Simulation summary

According to r2SCAN+rVV10, TlCuNpSe3 (space group Cmcm) has an average Bader volume of Tl of 29.4 Å^3, an average Bader volume of Cu of 14.1 Å^3, an average Bader volume of Np of 19.8 Å^3 and an average Bader volume of Se of 30.2 Å^3.